Simulation summary

HSE06 predicts that CaGeTe$_2$ (P4/mmm) has a bulk elastic modulus of 45 GPa. SevenNet-l3i5+D3(BJ) (machine-learned potential) gives NaBiSn2O6 (P4/mmm) a bulk elastic modulus of 153 GPa.